PBEsol gives ZnNiPtHf (space group F4̄3m, cubic) (under biaxial strain of +2% in the (111) plane, other dimensions fixed) a lowest zone-centre optic mode frequency (negative when imaginary) of 90.55 cm⁻¹.